Calculated properties

| Crystal | Symmetry | System | Theory | Result |
|---|---|---|---|---|
| tetragonal Na3ON3 | P4/mbm, tetragonal | - | r2SCAN+rVV10 | D_calc 2.17 g/cm3; energy relative to competing phases 42 meV/atom; crystal binding energy relative to isolated atoms 3.60 eV atom⁻¹ |
| orthorhombic MoTi3N4(100) surface | Cmmm, orthorhombic | - | r2SCAN | surface energy γ 1.33 J/m^2 |
| Ag2HgSiS4 | I-42m | - | G₀W₀@r2SCAN (with r2SCAN's spin-orbit coupling added) | theoretical smallest direct gap from G0W0 with spin-orbit coupling 1.72 eV; lowest direct bandgap relative to the fundamental bandgap (one-shot GW with spin-orbit interaction) 0.15 eV |
| monoclinic Al2MgGeP4 | Pc, monoclinic | - | r2SCAN | volume 21.3 Å3/atom |
| monoclinic CoLa3C4(001) surface | C2/m, monoclinic | non-spin-polarized | r2SCAN+rVV10 | vacuum work function 2.41 eV |
| orthorhombic SiC2 | Pna2_1, orthorhombic | - | r2SCAN | magnetization M 0.00 μB/atom |
| orthorhombic Ni5Sc6 | Immm, orthorhombic | - | r2SCAN | magnetization M 0.00 μB/atom |
| orthorhombic ThGeTe | Imm2, orthorhombic | - | r2SCAN | incompressibility 78 GPa |